First-principles data

Within PET-OMAD-S (machine-learned potential), tetragonal Ti<sub>5</sub>S<sub>4</sub> (space group I4/m) is found to have a single-crystal elastic constant C44 of 67.13 GPa, an ω<sub>max</sub>(Γ) of the simulation cell of 383.3 cm^-1, a ν<sub>VRH</sub> of 0.249, a longitudinal acoustic velocity (polycrystalline average) of 6.510 km s⁻¹, an isotropic aggregate V<sub>S</sub> of 3.763 km s⁻¹ and a Debye temperature from elastic constants of 494.3 K. tetragonal U<sub>2</sub>SbN<sub>2</sub> (space group I4/mmm) was studied in SevenNet-l3i5 (machine-learned potential), where its single-crystal elastic constant C44 equals 38.36 GPa, its ν<sub>VRH</sub> equals 0.315, its longitudinal acoustic velocity (polycrystalline average) equals 3.627 km s⁻¹, its isotropic aggregate V<sub>S</sub> equals 1.886 km s⁻¹ and its Debye temperature from elastic constants equals 237.4 K. Within PET-OMat-S+D3(BJ) (machine-learned potential), tetragonal Cs<sub>2</sub>NaLiTe<sub>2</sub> (space group P-4m2) is found to have a single-crystal elastic constant C44 of 5.66 GPa, a ν<sub>VRH</sub> of 0.295, a longitudinal acoustic velocity (polycrystalline average) of 2.601 km s⁻¹, an isotropic aggregate V<sub>S</sub> of 1.402 km s⁻¹ and a Debye temperature from elastic constants of 140.3 K. Zr3IrRh2Zn3 (space group P-62m) was studied in PET-OMAD-S (machine-learned potential), where its single-crystal elastic constant C44 equals 67.17 GPa, its ν<sub>VRH</sub> equals 0.358, its longitudinal acoustic velocity (polycrystalline average) equals 4.648 km s⁻¹, its isotropic aggregate V<sub>S</sub> equals 2.186 km s⁻¹ and its Debye temperature from elastic constants equals 288.8 K. RaSnF6 (space group R-3) was studied in PET-MAD-S 1.6+D3(BJ) (machine-learned potential), where its single-crystal elastic constant C44 equals 11.72 GPa, its ν<sub>VRH</sub> equals 0.294, its longitudinal acoustic velocity (polycrystalline average) equals 3.469 km s⁻¹, its isotropic aggregate V<sub>S</sub> equals 1.873 km s⁻¹ and its Debye temperature from elastic constants equals 251.4 K. tetragonal RhIn<sub>2</sub> (space group I4/mcm) was studied in MACE-MPA-0 (machine-learned potential), where its single-crystal elastic constant C44 equals 39.08 GPa, its ν<sub>VRH</sub> equals 0.264, its longitudinal acoustic velocity (polycrystalline average) equals 3.759 km s⁻¹, its isotropic aggregate V<sub>S</sub> equals 2.128 km s⁻¹ and its Debye temperature from elastic constants equals 256.7 K. Within DFT (PBEsol), tetragonal SrBa<sub>2</sub>NSb (space group P4/mmm) is found to have a single-crystal elastic constant C44 of 34.28 GPa, a ν<sub>VRH</sub> of 0.214, a longitudinal acoustic velocity (polycrystalline average) of 3.957 km s⁻¹, an isotropic aggregate V<sub>S</sub> of 2.387 km s⁻¹ and a Debye temperature from elastic constants of 251.5 K. Within MEAM (force field), Ti7Ni6 (space group R-3m) is found to have a single-crystal elastic constant C44 of 26.41 GPa, a ν<sub>VRH</sub> of 0.352, a longitudinal acoustic velocity (polycrystalline average) of 5.606 km s⁻¹, an isotropic aggregate V<sub>S</sub> of 2.680 km s⁻¹ and a Debye temperature from elastic constants of 371.7 K. Within PET-OMAD-S (machine-learned potential), hexagonal Ti<sub>4</sub>GaC<sub>2</sub>S (space group P-6m2) is found to have a single-crystal elastic constant C44 of 129.4 GPa, a ν<sub>VRH</sub> of 0.202, a longitudinal acoustic velocity (polycrystalline average) of 7.657 km s⁻¹, an isotropic aggregate V<sub>S</sub> of 4.678 km s⁻¹ and a Debye temperature from elastic constants of 658.8 K. tetragonal Ru<sub>4</sub>Rh<sub>5</sub> (space group I4/mmm) was studied in PET-OMAD-S (machine-learned potential), where its single-crystal elastic constant C44 equals 217.7 GPa, its ν<sub>VRH</sub> equals 0.230, its longitudinal acoustic velocity (polycrystalline average) equals 6.582 km s⁻¹, its isotropic aggregate V<sub>S</sub> equals 3.897 km s⁻¹ and its Debye temperature from elastic constants equals 540.8 K. tetragonal Cu<sub>6</sub>TaVTe<sub>8</sub> (space group P-4m2) was studied in MACE-MPA-0 (machine-learned potential), where its single-crystal elastic constant C44 equals 21.68 GPa and its ν<sub>VRH</sub> equals 0.213. Within MACE-MPA-0 (machine-learned potential), Ca3Bi2Sb (space group P63/mcm) is found to have a single-crystal elastic constant C44 of 15.47 GPa, a ν<sub>VRH</sub> of 0.267, a longitudinal acoustic velocity (polycrystalline average) of 3.477 km s⁻¹, an isotropic aggregate V<sub>S</sub> of 1.960 km s⁻¹ and a Debye temperature from elastic constants of 199.1 K. MgCu2SnSe4 (space group P-42m) was studied in hybrid DFT (HSE06), where its single-crystal elastic constant C44 equals 30.93 GPa and its ν<sub>VRH</sub> equals 0.322. hexagonal V<sub>4</sub>AuCuC<sub>2</sub> (space group P-6m2) was studied in PET-OMAD-S (machine-learned potential), where its single-crystal elastic constant C44 equals 72.49 GPa, its ν<sub>VRH</sub> equals 0.316, its longitudinal acoustic velocity (polycrystalline average) equals 5.799 km s⁻¹, its isotropic aggregate V<sub>S</sub> equals 3.006 km s⁻¹ and its Debye temperature from elastic constants equals 442.9 K. Within EAM (force field), orthorhombic Ta<sub>3</sub>Ag<sub>2</sub> (space group Fmmm) (remark: doubtful: it relaxed to a cell whose proportions differ from the given one's by over 8%) is found to have a single-crystal elastic constant C44 of 73.98 GPa, a ν<sub>VRH</sub> of 0.350, a longitudinal acoustic velocity (polycrystalline average) of 3.818 km s⁻¹, an isotropic aggregate V<sub>S</sub> of 1.833 km s⁻¹ and a Debye temperature from elastic constants of 232.9 K. Within DFT (r2SCAN), trigonal Cs<sub>2</sub>MgFeH<sub>6</sub> (space group P-3m1) is found to have a single-crystal elastic constant C44 of 7.62 GPa, a ν<sub>VRH</sub> of 0.255, a longitudinal acoustic velocity (polycrystalline average) of 3.373 km s⁻¹, an isotropic aggregate V<sub>S</sub> of 1.933 km s⁻¹ and a Debye temperature from elastic constants of 251.6 K. hexagonal VNbCSn (space group P-6m2) was studied in SevenNet-l3i5 (machine-learned potential), where its single-crystal elastic constant C44 equals 42.03 GPa, its ν<sub>VRH</sub> equals 0.372, its longitudinal acoustic velocity (polycrystalline average) equals 5.525 km s⁻¹, its isotropic aggregate V<sub>S</sub> equals 2.491 km s⁻¹ and its Debye temperature from elastic constants equals 341.2 K. tetragonal Ti<sub>5</sub>ZnGa<sub>2</sub> (space group I4/mmm) was studied in MACE-MPA-0 (machine-learned potential), where its single-crystal elastic constant C44 equals 86.55 GPa, its ν<sub>VRH</sub> equals 0.307, its longitudinal acoustic velocity (polycrystalline average) equals 5.626 km s⁻¹, its isotropic aggregate V<sub>S</sub> equals 2.969 km s⁻¹ and its Debye temperature from elastic constants equals 392.3 K. Within PET-MAD-S 1.6 (machine-learned potential), trigonal Hf<sub>3</sub>TiBi<sub>2</sub>P<sub>2</sub> (space group P3m1) is found to have a single-crystal elastic constant C44 of 97.34 GPa and a ν<sub>VRH</sub> of 0.259. Within SevenNet-l3i5 (machine-learned potential), tetragonal MgAg<sub>2</sub>SiSe<sub>4</sub> (space group I-42m) is found to have a single-crystal elastic constant C44 of 15.63 GPa and a ν<sub>VRH</sub> of 0.379. Within SevenNet-l3i5 (machine-learned potential), tetragonal Ga<sub>2</sub>GeBi (space group I-42d) is found to have a single-crystal elastic constant C44 of 20.36 GPa and a ν<sub>VRH</sub> of 0.367. rhombohedral Na<sub>3</sub>WO<sub>3</sub>F<sub>3</sub> (space group R3) was studied in DFT (PBEsol), where its single-crystal elastic constant C44 equals 26.14 GPa, its ν<sub>VRH</sub> equals 0.276, its longitudinal acoustic velocity (polycrystalline average) equals 4.287 km s⁻¹, its isotropic aggregate V<sub>S</sub> equals 2.383 km s⁻¹ and its Debye temperature from elastic constants equals 332.3 K. Within MACE-MPA-0 (machine-learned potential), Rh3Si (space group I4/mcm) is found to have a single-crystal elastic constant C44 of 95.76 GPa, a ν<sub>VRH</sub> of 0.336, a longitudinal acoustic velocity (polycrystalline average) of 5.803 km s⁻¹, an isotropic aggregate V<sub>S</sub> of 2.882 km s⁻¹ and a Debye temperature from elastic constants of 402.6 K. Within PET-OMat-S (machine-learned potential), tetragonal MgZr<sub>5</sub>Zn<sub>4</sub> (space group P4/mmm) is found to have a single-crystal elastic constant C44 of 63.72 GPa, a ν<sub>VRH</sub> of 0.350, a longitudinal acoustic velocity (polycrystalline average) of 4.502 km s⁻¹, an isotropic aggregate V<sub>S</sub> of 2.164 km s⁻¹ and a Debye temperature from elastic constants of 270.1 K. Within hybrid DFT (HSE06), chalcopyrite magnesium silicon phosphide is found to have a single-crystal elastic constant C44 of 56.74 GPa, a ν<sub>VRH</sub> of 0.295, a longitudinal acoustic velocity (polycrystalline average) of 7.574 km s⁻¹, an isotropic aggregate V<sub>S</sub> of 4.084 km s⁻¹ and a Debye temperature from elastic constants of 494.1 K. Within PET-OMat-S (machine-learned potential), rhombohedral BaRhAg<sub>2</sub>In<sub>4</sub> (space group R-3m) is found to have a single-crystal elastic constant C44 of 23.23 GPa, a ν<sub>VRH</sub> of 0.342, a longitudinal acoustic velocity (polycrystalline average) of 3.147 km s⁻¹, an isotropic aggregate V<sub>S</sub> of 1.542 km s⁻¹ and a Debye temperature from elastic constants of 176.2 K. Sr2Au4ZnAl3 (space group P-4m2) was studied in PET-OMat-S (machine-learned potential), where its single-crystal elastic constant C44 equals 22.13 GPa and its ν<sub>VRH</sub> equals 0.390. Within EAM (force field), rhombohedral Pt<sub>3</sub>Au<sub>2</sub> (space group R-3m) is found to have a single-crystal elastic constant C44 of 40.35 GPa, a ν<sub>VRH</sub> of 0.396, a longitudinal acoustic velocity (polycrystalline average) of 3.507 km s⁻¹, an isotropic aggregate V<sub>S</sub> of 1.453 km s⁻¹ and a Debye temperature from elastic constants of 191.6 K. Within EAM (force field), tetragonal Fe<sub>4</sub>Pt<sub>5</sub>Pd (space group P4/mmm) is found to have a single-crystal elastic constant C44 of 87.30 GPa and a ν<sub>VRH</sub> of 0.381. Within SevenNet-l3i5 (machine-learned potential), tetragonal Sr<sub>4</sub>PbSe<sub>5</sub> (space group I4/m) is found to have a single-crystal elastic constant C44 of 14.68 GPa, a ν<sub>VRH</sub> of 0.281, a longitudinal acoustic velocity (polycrystalline average) of 3.671 km s⁻¹, an isotropic aggregate V<sub>S</sub> of 2.025 km s⁻¹ and a Debye temperature from elastic constants of 213.6 K. Within PET-OMAD-S (machine-learned potential), BaPdAlSi2 (space group I-4m2) is found to have a single-crystal elastic constant C44 of 50.69 GPa, a ν<sub>VRH</sub> of 0.281, a longitudinal acoustic velocity (polycrystalline average) of 4.936 km s⁻¹, an isotropic aggregate V<sub>S</sub> of 2.725 km s⁻¹ and a Debye temperature from elastic constants of 335.0 K. Within PET-OMat-S (machine-learned potential), rhombohedral Ba<sub>2</sub>MgAu<sub>6</sub>Al (space group R-3m) is found to have a single-crystal elastic constant C44 of 9.24 GPa, a ν<sub>VRH</sub> of 0.388, a longitudinal acoustic velocity (polycrystalline average) of 2.688 km s⁻¹, an isotropic aggregate V<sub>S</sub> of 1.150 km s⁻¹ and a Debye temperature from elastic constants of 130.9 K.